When Zn on In's site in InGaZnO4 (P2/m) (Ga and Zn ordered in rows, charge +1, spin 1, on the In site with 6 O at a mean 2.19 Å, about Cs symmetry, nucleus: Zn with 4 O at 1.95 to 2.06 Å, 2.06 Å from the atom with the most spin, mean of 2 alike) is calculated with HSE (remark: the isotropic part lacks core polarization), the smallest-magnitude principal value of the ⁶⁷Zn hyperfine tensor is -12.8 MHz, the ⁶⁷Zn principal hyperfine coupling constant (intermediate in magnitude) is -20.0 MHz and the ⁶⁷Zn principal hyperfine coupling constant (largest in magnitude) is -21.4 MHz.

We ran transition-state theory on rev-vdW-DF2//r2SCAN+rVV10 on the reaction WCl5 → WCl4* + Cl* at a full inhibitor layer of butanethiol (bound by BuSH → C4H9S* + ½ H2; 5.6 per nm²) on bare TiN(100) surface (1.78 nm² surface unit cell, gas-phase pressure of 10 Pa) (remark: not checked against measurements; from a constrained structure, not a true saddle; the inhibitors move aside, over an unknown barrier; the reference layer relaxed to a lower form; the top may be a constrained point on the way into the layer; with estimated vibrations) and found that its log10 of the rate constant from the adsorbed state in s⁻¹ at 400 °C is -9.3.

When a B dopant on a Si site adjacent to a vacant Si site in fluorite-type CoSi2 (Fm-3m) (at the global minimum of its migration energy profile) is calculated with r²SCAN (remark: a rival form or path lies close; not checked against measurements), the defect relaxation volume is -12.5 Å3.

When substitutional N in Si-I (charge 0, spin 1/2, about C3v symmetry, nucleus: Si with 4 Si at 2.32 to 2.35 Å, 2.32 Å from the atom with the most spin, mean of 3 alike) is calculated with HSE, the N↑ − N↓ in the atom's Voronoi cell is 0.027 electrons, the s-orbital spin population in the atom's PAW sphere is -0.001 electrons, the net p-electron spin within the atom's projector augmented-wave sphere is -0.001 electrons and the atomic d spin population ρ_d (PAW sphere) is 0.005 electrons.

We ran optB88-vdW//rev-vdW-DF2 on the surface reaction CHCHCCH(ads) + O(ads) → CHCCHC(ads) + OH(ads) on Ru(10-15) (remark: the same calculation in rev-vdW-DF2 missed its lab check) and found that its reaction barrier referenced to the separately adsorbed reactants is 1.35 eV.

We ran PW6B95-D3(BJ)//ωB97X-D3(BJ) on the gas-phase ligand exchange BCl3 + Si2H6 → BHCl2 + SiH3SiH2Cl (remark: not checked against measurements) and found that its enthalpy of the singlet transition state relative to the separated reactants at 298 K is 86.9 kJ/mol.

When the reaction Ir(EtCp)(cod)* → Ir(cod)* + (EtCp)* on Ir(111) precovered with 3.7 NH per nm² (1.61 nm² cell, cod: 1,5-cyclooctadiene) is calculated with r2SCAN+rVV10//rev-vdW-DF2 (remark: the same calculation in rev-vdW-DF2 missed its lab check on clean surfaces' barriers; the search may have missed a lower arrangement of the layer; the saddle is mainly another motion than the bond's breaking), the activation energy (E_a) relative to the adsorbed reactant state is 1.36 eV.

When the surface reaction CH3OH(ads) + F(ads) → CH3O(ads) + HF(ads) on Mo(321) is calculated with RPBE//rev-vdW-DF2 (remark: not checked against measurements), the reaction energy relative to isolated adsorbed species, without coadsorbate interactions is 0.39 eV.

When the reaction O-[C3H9Si]* + AlCl3 → O-AlCl2* + [C3H9Si]Cl at a full inhibitor layer of (dimethylamino)trimethylsilane (bound by SiMe3(NMe2) + H* → SiC3H9* + C2H7N; 2.8 per nm²), less one molecule per cell, on amorphous SiO2 with 4.1 OH/nm² (1.45 nm² surface unit cell, gas-phase pressure of 10 Pa) is calculated with transition-state theory on HSE06-D3(BJ)//r2SCAN+rVV10 (remark: not checked against measurements; one patch of a glass that a learned potential made; the slab has a lower form; with estimated vibrations), the log10 of the net rate per site in s⁻¹ at 150 °C, ignoring competing reactions is -6.9, the log10 of the net rate per site in s⁻¹ at 250 °C, ignoring competing reactions is -3.2 and the log10 of the net rate per site in s⁻¹ at 350 °C, ignoring competing reactions is -1.8.

When an inhibitor layer of (diethylamino)trimethylsilane (bound by SiMe3(NEt2) + H* → SiC3H9* + C4H11N) on amorphous HfO2 with 6.7 OH/nm² (cell footprint 1.19 nm²) is calculated with HSE06-D3(BJ)//r2SCAN+rVV10 (remark: r2SCAN+rVV10 missed its lab check on layers' densities and losses; one patch of a glass that a learned potential made), the stepwise reaction energy per added molecule for a coverage increase from 0 to 0.8 molecules/nm² is -1.12 eV, the stepwise reaction energy per added molecule for a coverage increase from 0.8 to 1.7 molecules/nm² is -1.26 eV, the stepwise reaction energy per added molecule for a coverage increase from 1.7 to 2.5 molecules/nm² is -0.91 eV and the stepwise reaction energy per added molecule for a coverage increase from 2.5 to 3.3 molecules/nm² is -0.63 eV.

When MoCl5 adsorbed on a full inhibitor layer of CF3C2H4SH (bound by CF3C2H4SH + OH* → C3H4SF3* + H2O; 2.7 per nm²) on amorphous Al2O3 with 7.2 OH per nm² (1.11 nm² cell) is calculated with HSE06-D3(BJ)//r2SCAN+rVV10 (remark: not checked against measurements; one patch of a glass that a learned potential made; the slab has a lower form), the molecular adsorption energy (negative if bound) is -1.95 eV.

When CH2CHCH2* → CH2CH* + CH2* on Si-terminated PtSi(011) (lattice parameters b < a < c) is calculated with RPBE//rev-vdW-DF2, the activation energy (E_a) relative to the adsorbed reactant state is 1.87 eV.

We ran r2SCAN+rVV10 on a gain peak (mostly the umbrella of CH3 bonded to Si) in the infrared difference spectrum (after less before, reacting groups only, field normal to the surface, 20 cm-1 line width) of the step Si-H* + SiMe3(NMe2) → Si-SiMe3* + HNMe2 on Si0.5Ge0.5(100)-(2×1), with one H on each dimer atom (1.2 nm² cell) (remark: one random arrangement of the alloy; the product may have lower forms) and found that its harmonic frequency is 1262 cm^-1.

We ran r²SCAN on an In atom (with a share of the trapped electrons; neighbours O at 2.15, 2.17 and 2.36 Å; nearest metal Ga at 2.69 Å; 3.96 Å from the defect) at interstitial H (charge -1; as a hydroxyl; nearest metals Zn at 2.5 Å, Ga at 2.5 Å, In at 2.7 Å, Ga at 2.8 Å and Ga at 2.8 Å) in amorphous In-Ga-Zn oxide (In:Ga:Zn = 2:2:1) (remark: such values missed their lab check, which had only other elements; a learned potential made the glass; metals trap two of the electrons, and in HSE06 such forms are almost never as stable as charge +1; the sign means little, as η is near 1) and found that its ¹¹⁵In nuclear quadrupole coupling constant (C_Q) is 366 MHz and its electric-field-gradient (EFG) asymmetry η is 0.90.

We ran PBEsol (partly with r2SCAN force constants) + T-matrix and Boltzmann transport on an In dopant on a Si site in beta-Si3N4 (direction-averaged, q = -1, n_def = 1e20 cm⁻³, carrier-phonon scattering not included) (remark: the same calculation in r2SCAN missed its lab check on dopants that give free carriers; the defect's scattering is probably a little low; may not be converged in the phonon mesh; this method makes the pure crystal's conductivity far too high; a defect's relative effect may be much too large) and found that its drop in κ_lat at T = 300 K is 67 %.

When a surface F atom (bonded to 4 Y; 1.6 Å below the surface's top heavy atom) of fluorinated bixbyite Y2O3(111) surface (9.3 F/nm²) is calculated with r2SCAN+rVV10 (remark: one of several forms of this termination), the minimum F–Y bond length is 2.26 Å and the distance from F to its farthest bonded Y neighbor is 2.82 Å.

We ran optB86b-vdW on r2SCAN geometries on Au impurity in cubic HfN (Fm-3m) (chemical-potential range limited by precipitation of the pure elements or by vacancies forming spontaneously, without other compounds as competing phases) (remark: not checked against measurements) and found that its activation energy for interstitial diffusion at equilibrium under Hf-rich conditions, referenced to the most stable site is 8.58 eV and its activation energy for interstitial diffusion at equilibrium under N-rich conditions, referenced to the most stable site is 8.99 eV.

We ran r2SCAN+rVV10 on tetragonal (P42/nmc) ZrO2 with La on 12.5% of the cation sites and compensating vacancies on 3.12% of the O sites, with the dopants filling adjacent cation planes in turn, normal to the polar phase's b axis (stress-free, Zr28La4O62 cell) (remark: not checked against measurements; the tetragonal cell is distorted, and is tetragonal only on average) and found that its isotropic aggregate bulk modulus, (K_V + K_R)/2 is 200 GPa and its Hill average of the shear modulus, μ_H is 77 GPa.

We ran r²SCAN on an O atom (bonded to 3 Ga; 2.57 Å from the defect) at an O vacancy holding two H (charge 0; as two H on metals; the missing O was bonded to 2 Ga and 1 Zn; nearest metals Ga at 1.9 Å, Ga at 2.0 Å, Zn at 2.2 Å, Ga at 3.1 Å and Ga at 3.2 Å) in amorphous In-Ga-Zn-O (In:Ga:Zn = 1:3:2) (remark: not checked against measurements; a learned potential made the glass; with the core hole its sign may differ) and found that its ΔE_B(O 1s, initial state) with respect to the pristine-film O average is 0.19 eV and its initial-state O 1s core-level binding energy shift relative to the same atom in the defect-free structure is -0.35 eV.

We ran r2SCAN with HSE06 band edges on B on O's site in ZrO2 (P42/nmc) (remark: an unsure finite-size correction; the host's gap may be too narrow) and found that its ε(5+/3-) − E_v is 4.42 eV and its E_c − ε(5+/3-) is 1.29 eV.

When gaseous Li(O2CH) (name: (formato)lithium) is calculated with B2GP-PLYP-D3(BJ)//ωB97X-D3(BJ) (remark: not checked against measurements), the vertical IP is 10.65 eV and the adiabatic IP (cation undergoes rearrangement) is 9.37 eV.

We ran r2SCAN+rVV10 on tetragonal (P42/nmc) HfO2 with Lu on 12.5% of the cation sites and Ta on 12.5% of the cation sites (stress-free, one quasi-random Hf24Lu4Ta4O64 cell) and found that its average effective coordination number of Lu is 7.6, its average bond length of Lu is 2.276 Å, its average effective coordination number of Hf is 6.7, its average bond length of Hf is 2.140 Å, its average effective coordination number of Ta is 5.0 and its average bond length of Ta is 1.957 Å.